Computed values

We ran DFT (r2SCAN) on the (11-1) face of Ti5O in C2/c and found that its surface energy per unit area is 2.29 J/m2.